Computed values

gas-phase dissociative electron attachment e⁻ + Ti(SiMe3)Cl3 → TiCl3⁻ + SiMe3; ωB97M-V//ωB97X-D3(BJ) (remark: not checked against measurements); 0 K thermochemical threshold energy -0.28 eV
amorphous InGaZnO4 (cooled at 3 K/ps), H atom (neighbours Zn at 1.77 Å (which has 4 O), Ga at 2.09 Å (4 O); nearest O at 2.22 and 2.26 Å) with the most spin in its sphere at interstitial H (charge 0; as H on metal; nearest metals Zn at 1.8 Å, Ga at 2.1 Å, Ga at 2.4 Å, Ga at 2.6 Å and Ga at 3.3 Å); LAK on r²SCAN geometries (remark: a learned potential made the glass; the structure isn't a minimum in HSE06; this form is never the stable one in HSE06); A_iso(¹H) 962 MHz; A_min(¹H) (hyperfine principal value of smallest magnitude) 960 MHz; intermediate-magnitude principal value of the ¹H hyperfine tensor 962 MHz; largest-magnitude principal value of the ¹H hyperfine tensor 965 MHz